With DD-r²SCAN, we obtain for a carbon-on-silicon antisite adjacent to vanadium on the silicon site in 4H-SiC (lowest formation energy configuration for each q) (remark: its two charges lie on unlike sites or axes; not checked against measurements) a transition level above valence band (+1/0) of 1.05 eV, a pressure coefficient of the transition level's height above the valence band (+1/0) of 10 meV/GPa and a pressure coefficient of the transition level's depth below the conduction band (+1/0) of -7 meV/GPa.